DFT results

Compound & Space group & System & lab value & Functional & Result \\
\hline
NiSi₂ & Fm3̄m & - & - & PBEsol & DOS within ~0.2 eV of EF 0.298 states/eV per atom; mean carrier speed at the Fermi energy 6.650 10⁵ m/s; isotropic shear modulus μ (Hill approximation) 52.24 GPa; Young's modulus (Voigt–Reuss–Hill average) 141.2 GPa; c11 198.5 GPa; c12 138.7 GPa \\
C₃Ge₂Pb & P3m1 & - & - & r2SCAN+rVV10 & DOS within ~0.2 eV of EF 0.171 states/eV per atom \\
O₂Rh & P4₂/mnm & - & - & r2SCAN & DOS within ~0.2 eV of EF 0.589 states/eV per atom \\
HPZn₂ & P6̄m2 & - & - & PBEsol & DOS within ~0.2 eV of EF 0.077 states/eV per atom \\
CoFe₆Pt & P4/mmm & - & - & MS2 & DOS within ~0.2 eV of EF 0.441 states/eV per atom; spin polarisation near the Fermi level -29.23 %; largest local magnetic moment (spin contribution) 2.843 μB \\
HfN₃Zr₂ & Immm & - & - & r2SCAN & DOS within ~0.2 eV of EF 0.316 states/eV per atom \\
N₅Ta₃W₂ & Amm2 & - & - & PBEsol & DOS within ~0.2 eV of EF 0.353 states/eV per atom \\
Ag₂CdSc & Fm3̄m & - & - & RPBE & DOS within ~0.2 eV of EF 0.695 states/eV per atom; mean carrier speed at the Fermi energy 4.901 10⁵ m/s \\
C₂Ge₅Si & R3m & ε_biax = -2% in the (0001) plane & - & GFN1-xTB (tight binding) & DOS within ~0.2 eV of EF 0.098 states/eV per atom; strain energy 7.985 meV per atom; average in-plane stress (tensile positive) -3.412 GPa \\
CoNiSi₄ & P4/mmm & -0.75% [100] uniaxial strain & - & PBE & DOS within ~0.2 eV of EF 0.199 states/eV per atom; strain energy 0.506 meV per atom; σ_uniaxial (tensile > 0) -1.456 GPa \\
GeIn2S2Te2 & R3m & at 1.5 GPa & - & LDA & DOS within ~0.2 eV of EF 0.417 states/eV per atom \\
Fe₃Ni₂ & P4/mmm & ε_biax = +1.5% in the (100) plane & unstrained Fe0.6Ni0.4 (alloy, Fm-3m): ordered moment 2.44 μB (polycrystal, for Fe, 298 K, disordered, neutron scattering) & PBE & DOS within ~0.2 eV of EF 0.705 states/eV per atom; spin polarisation near the Fermi level -44.43 %; largest local magnetic moment (spin contribution) 2.673 μB; average in-plane stress (tensile positive) 5.614 GPa \\